First-principles data

According to r²SCAN+rVV10, aniline adsorbed on GaAs(110), with one OH on each top Ga and one H on each top As (not dissociated, surface concentration 0.74E14 cm-2) (remark: the clean slab may have lower forms; a bond of the surface opens) has a deformation energy of the surface of 0.17 eV, a deformation energy of the adsorbate of 0.02 eV, an interaction energy of the deformed adsorbate and surface of -0.99 eV and a nonlocal dispersion term of the adsorption energy of -0.29 eV.

According to r²SCAN+rVV10, acetylacetone (enol) adsorbed on diamond(111), with one H on each top C atom (coverage 1.14 per nm², intact) has a deformation energy of the surface of 0.00 eV, a deformation energy of the adsorbate of 0.00 eV, an interaction energy of the deformed adsorbate and surface of -0.50 eV and a nonlocal dispersion term of the adsorption energy of -0.39 eV.

At the r²SCAN+rVV10 level, dicobalt hexacarbonyl tert-butylacetylene adsorbed on amorphous HfO2 with 6.7 F per nm² (not dissociated, surface concentration 0.84E14 cm-2) (remark: one small patch, and a learned potential made the glass; the surface is metastable, as it has a lower form) shows a deformation energy of the surface of 0.14 eV, a deformation energy of the adsorbate of 0.10 eV, an interaction energy of the deformed adsorbate and surface of -1.65 eV and a nonlocal dispersion term of the adsorption energy of -0.81 eV.

According to r²SCAN+rVV10, aniline adsorbed on fluorinated MgO(111), with 13.1 bridging F per nm² (not dissociated, surface concentration 1.09E14 cm-2) has a deformation energy of the surface of 0.02 eV, a deformation energy of the adsorbate of 0.00 eV, an interaction energy of the deformed adsorbate and surface of -0.52 eV and a nonlocal dispersion term of the adsorption energy of -0.34 eV.

According to r²SCAN+rVV10, W(NtBu)2(NMe2)2 adsorbed on chlorinated rutile TiO2(110), with 2.6 terminal Cl and 2.6 bridging Cl per nm² (not dissociated, surface concentration 0.44E14 cm-2) (remark: the gap nearly closes, so it's sensitive to the cell and method) has a deformation energy of the surface of 0.10 eV, a deformation energy of the adsorbate of 0.04 eV, an interaction energy of the deformed adsorbate and surface of -1.42 eV and a nonlocal dispersion term of the adsorption energy of -0.79 eV.

According to r²SCAN+rVV10, RuO<sub>4</sub> on clean Si<sub>0.5</sub>Ge<sub>0.5</sub>(100)-p(2×2) with buckled dimers (not dissociated, surface concentration 0.82E14 cm-2) (remark: not fully relaxed; partly dissociated, with a bond stretched by over 18%; the gap nearly closes, so it's sensitive to the cell and method; one random arrangement of the alloy; at best metastable, as a reacted form is lower in r2SCAN+rVV10) has a deformation energy of the surface of 1.27 eV, a deformation energy of the adsorbate of 8.19 eV, an interaction energy of the deformed adsorbate and surface of -15.58 eV, a nonlocal dispersion term of the adsorption energy of -0.34 eV, a zero-point energy change on adsorption of 0.01 eV and a highest harmonic wavenumber of the adsorbate of 866 cm-1.

According to r²SCAN+rVV10, Hf(NMe2)4 adsorbed on GaN(10-10), with one OH on each top Ga and one H on each top N (coverage 1.01 per nm², intact) (remark: at best metastable, as a reacted form is lower in r2SCAN+rVV10) has a deformation energy of the surface of 0.32 eV, a deformation energy of the adsorbate of 0.57 eV, an interaction energy of the deformed adsorbate and surface of -2.34 eV and a nonlocal dispersion term of the adsorption energy of -0.86 eV.

According to r²SCAN+rVV10, C2H6 adsorbed on bare wurtzite ZnO(10-10) (coverage 0.75 per nm², intact) has a deformation energy of the surface of 0.02 eV, a deformation energy of the adsorbate of 0.05 eV, an interaction energy of the deformed adsorbate and surface of -0.54 eV and a nonlocal dispersion term of the adsorption energy of -0.21 eV.

At the r²SCAN+rVV10 level, SiMe3(NMe2) adsorbed on chlorinated α-Al2O3(0001), with 5.1 terminal Cl and 5.1 bridging OH per nm² (not dissociated, surface concentration 0.73E14 cm-2) shows a deformation energy of the surface of 0.00 eV, a deformation energy of the adsorbate of 0.01 eV, an interaction energy of the deformed adsorbate and surface of -0.34 eV and a nonlocal dispersion term of the adsorption energy of -0.26 eV.

According to r²SCAN+rVV10, SiH2(NHtBu)2 adsorbed on hydroxylated rutile SnO2(110), with 4.7 terminal OH and 4.7 bridging OH per nm² (not dissociated, surface concentration 0.58E14 cm-2) (remark: at best metastable, as a reacted form is lower in r2SCAN+rVV10) has a deformation energy of the surface of 0.13 eV, a deformation energy of the adsorbate of 0.11 eV, an interaction energy of the deformed adsorbate and surface of -1.16 eV and a nonlocal dispersion term of the adsorption energy of -0.59 eV.

According to r²SCAN+rVV10, SiF<sub>4</sub> on the clean bixbyite Y<sub>2</sub>O<sub>3</sub>(111) surface (not dissociated, surface concentration 0.52E14 cm-2) (remark: at best metastable, as a reacted form is lower in r2SCAN+rVV10) has a deformation energy of the surface of 1.05 eV, a deformation energy of the adsorbate of 3.79 eV, an interaction energy of the deformed adsorbate and surface of -7.30 eV, a nonlocal dispersion term of the adsorption energy of -0.29 eV, a zero-point energy change on adsorption of 0.02 eV and a highest harmonic wavenumber of the adsorbate of 966 cm-1.

At the r²SCAN+rVV10 level, O<sub>3</sub> on a clean Ge(111) slab with a (2×2) adatom–rest-atom structure (not dissociated, surface concentration 0.60E14 cm-2) (remark: at best metastable, as a reacted form is lower in r2SCAN+rVV10; a bond of the surface opens) shows a deformation energy of the surface of 1.45 eV, a deformation energy of the adsorbate of 1.43 eV, an interaction energy of the deformed adsorbate and surface of -5.80 eV, a nonlocal dispersion term of the adsorption energy of -0.18 eV, a zero-point energy change on adsorption of 0.03 eV and a highest harmonic wavenumber of the adsorbate of 842 cm-1.